Compound & Case & Method & Remark & Result \\
\hline
InN & Y$_\text{In}$, neutral, averaged over directions & HSE06 (partly with r2SCAN force constants) + T-matrix and Boltzmann transport & the same calculation in r2SCAN missed its lab check & defect concentration at which κ$_{latt}$(300 K) is 10% below its defect-free value 2.4e+19 cm⁻³; defect concentration at which κ$_{latt}$(300 K) is 50% below its defect-free value 3.7e+20 cm⁻³ \\
gaseous SnCl3(acac) & name: (acetylacetonato)trichlorotin & binary-encounter-Bethe (BEB) theory on Hartree-Fock orbitals with an ωB97M-V threshold & this method missed its lab check & σ$_{max}$ (total electron-impact ionization) 24.9 Å² \\
2H-WSe2 (P63/mmc) with Cl on 6.25% of the Se sites (2.0×10²¹ cm⁻³) & bulk layered crystal, periodic array of neutral dopants, at the undoped r2SCAN+rVV10 lattice, no spin-orbit coupling & r2SCAN on r2SCAN+rVV10 geometries & not checked against measurements & energy of the conduction-band valley at fractional position 0.25 along the K→H line relative to the conduction-band minimum, undoped host 0.255 eV; variation with doping of E$_{c}$ − E$_{CBM}$ for the valley at 0.25 of the way from K to H 0.210 eV; depth of the valence valley at K below the valence band edge in the undoped host 0.225 eV; change on doping in the depth of the valence valley at K below the valence band edge -0.045 eV \\
the aqueous equilibrium [Ba(H2O)9]²⁺ + C6H5O7³⁻ ⇌ [Ba(C6H5O7)(H2O)5]⁻ + 4 H2O & ligand, in any protonation state: citrate & PBE0-D3(BJ)/SMD//B3LYP-D4 with 12 explicit outer waters & the same calculation in ωB97M-V/SMD missed its lab check; the method's mean absolute error on like measurements is 3.3 log units & binding constant expressed as log10 K at 25 °C 8.6 \\
bare monoclinic ZrO2(-111) & C atom (in CH3Cl2Si; bonded to 3 H and Si) of reacted SiMeCl3 (split into CH3Cl2Si (on O and Zr) and Cl (on Zr)), coverage 0.75 per nm² & r2SCAN ΔSCF on r2SCAN+rVV10 geometries & its lab check passed, but had no case like this; other products may be lower & C 1s BE (vs. E$_{vac}$ of the adsorbate-free surface, one-point calibration to experiment) 289.95 eV \\
bare Mo(110) & Si atom (bonded to 3 O and C) of intact adsorbed Si(nPr)(OMe)3, coverage 0.65 per nm² & r2SCAN ΔSCF on r2SCAN+rVV10 geometries & its lab check passed, but had no case like this; at best metastable, as a reacted form is lower & Si 2p3/2 BE (vs. E$_{F}$, one-point calibration to experiment) 103.31 eV \\
a free-standing (001) film of 6 cation layers cut from θ (C2/m) Al2O3 & indexed on a 11.8 × 2.9 × 5.6 Å cell, 2×1 cell, with 5 H2O taken up on each face per 34 Å² cell & one-shot HSE06 on r2SCAN+rVV10 orbitals and geometries & not checked against measurements; some molecules are loosely bound and turn easily; sensitive to the arrangement of H & IE shift vs. bare film (from bulk E$_{v}$, avg. of both faces) -3.70 eV \\
near-interface C dangling bond backed by three Si, SiO$_{2}$ on the polar faces of 4H-SiC, model 3 & 0.7 Å into the 4H-SiC from interface 2, the C face, (000-1), of 4H-SiC against SiO2, total charge 0, reaction: C• + H2 → C-H + H & LC-ωPBE + transition-state theory with a kT/h prefactor & one path at one site in one model; the same calculation in HSE06 missed its lab check & log10 of the forward rate constant (s⁻¹) from the ZPE-corrected barrier at 125 °C 9.8; log10 of the forward rate constant (s⁻¹) from the ZPE-corrected barrier at 400 °C 11.3; log10(k$_{rev}$/s⁻¹) with zero-point energy correction at 125 °C 9.1; log10(k$_{rev}$/s⁻¹) with zero-point energy correction at 400 °C 10.9 \\
amorphous indium zinc oxide with an atomic In:Zn ratio of 1:5 & O atom (bonded to 4 Zn at 1.93 to 2.03 Å), defect-free, quenched sample 6 & LAK on r2SCAN geometries & such values missed their lab check; a learned potential made the glass & ¹⁷O quadrupolar coupling constant C_Q 3.12 MHz \\
AlN & H$_\text{i}$–Hf$_\text{Al}$ complex, charge +1, spin 1/2, about Cs symmetry, nucleus: N with 4 Al at 1.90 to 1.92 Å and 1 H at 2.05 Å, 2.05 Å from the atom with the most spin, mean of 2 alike & HSE06 & this charge is never the stable one & a$_{iso}$(¹⁴N) 13.3 MHz; ¹⁴N dipolar HFCC A$_{dip}$ (A∥ = A$_{iso}$ + 2A_dip) 4.52 MHz; e²Qq/h (¹⁴N) 0.39 MHz; quadrupolar asymmetry parameter η$_{Q}$ 0.31; local spin population from Voronoi analysis 0.082 electrons; s contribution to the site's PAW-sphere spin magnetisation 0.006 electrons \\
amorphous indium gallium oxide with an atomic In:Ga ratio of 2:1 & In atom (bonded to 6 O; to 5 O without the defect; 3.66 Å from the defect) at an O vacancy (charge +2; the missing O was bonded to 3 In and 1 Ga; nearest metals In at 2.3 Å, Ga at 2.4 Å, In at 2.5 Å, In at 3.2 Å and Ga at 3.5 Å) & LAK on r2SCAN geometries & such values missed their lab check, which had only other elements; a learned potential made the glass & ¹¹⁵In nuclear quadrupole coupling constant (C_Q) 171 MHz \\
monoclinic HfO$_{2}$ & W$_\text{Hf}$–Ba$_\text{Hf}$ complex, charge -1, spin 1/2, about C1 symmetry, nucleus: W with 6 O at 1.76 to 2.11 Å, part of the defect and with the most spin & r2SCAN on HSE06 geometries & transition-metal guests' couplings missed their lab check; the orbital term is left out, and may be large; the isotropic part lacks core polarization; in a test radical the isotropic part was over 25% off the all-electron value & axial hyperfine parameter b for ¹⁸³W (with A∥ = a + 2b) -33.3 MHz \\
Ge-substituted Pca2₁ Hf$_{0.75}$Zr$_{0.25}$O$_{2}$, 6.25% of cation sites & stress-free, one quasi-random Hf23Zr7Ge2O64 cell, uniform polarization reversal with oxygen crossing the cation planes, through Pbcm & LDA & the same calculation in r2SCAN+rVV10 missed its lab check; real films switch at far lower fields & theoretical intrinsic coercivity from the steepest slope of the polarization-reversal path, forward 18.2 MV/cm; homogeneous-switching coercive field from the path's steepest slope, backward 18.3 MV/cm \\
trigonal YOF & Ir$_\text{Y}$ & r²SCAN & - & nearest-neighbor Ir-O distance (charge state +1) 1.97 Å; Ir off-site displacement, q = +1 0.23 Å; nearest-neighbor Ir-O distance (charge state 0) 1.89 Å; Ir off-site displacement, q = 0 1.03 Å; nearest-neighbor Ir-O distance (charge state -1) 1.98 Å; Ir off-site displacement, q = -1 1.08 Å \\
individual Nb atom on the (111) surface of Pt & - & r2SCAN+rVV10 & this method missed its lab check on metal adatoms; the program warned about an electronic state & adatom binding energy relative to the free atom (negative = bound) -7.006 eV \\
SiHCl$_{3}$* → SiHCl$_{2}$* + Cl* over Si-terminated CoSi$_{2}$(111) in the presence of 3.6 CO per nm² & 1.12 nm² cell & harmonic transition-state theory on RPBE//rev-vdW-DF2 & - & log10(k$_{rev}$/s⁻¹) at 300 °C, per site at unit coverages -0.3; log10 of the reactive sticking coefficient at 300 °C, neglecting site blocking by the layer -19.1 \\